Q: What does transition-state theory on r2SCAN+rVV10 give for the reaction MoO2Cl2 → MoO2Cl* + Cl* at a full inhibitor layer of trimethoxy(propyl)silane (bound by Si(nPr)(OMe)3 + H* → SiC5H13O2* + CH4O; 2.5 per nm²) on amorphous HfO₂ film surface with an areal OH density of 6.7/nm² (1.19 nm² surface unit cell, gas-phase pressure of 10 Pa) (remark: not checked against measurements; from a constrained structure, not a true saddle; in the adsorbed product the ligand only bridges to the surface; one patch of a glass that a learned potential made; the top may be a constrained point on the way into the layer; with estimated vibrations)?
A: The log10 of the back-reaction rate constant in s⁻¹ at 400 °C is 4.9.

Q: What does transition-state theory on optB88-vdW//r2SCAN+rVV10 give for the reaction RuO4 → RuO3* + O* at a full inhibitor layer of pyridine (bound by pyridine → C5H4N* + ½ H2; 4.5 per nm²) on pristine TiN(100) (1.78 nm² surface unit cell, gas-phase pressure of 10 Pa) (remark: not checked against measurements; from a constrained structure, not a true saddle; its electronic state is in doubt; other bonds change too; with estimated vibrations)?
A: The log10 of the back-reaction rate constant in s⁻¹ at 250 °C is -3.6.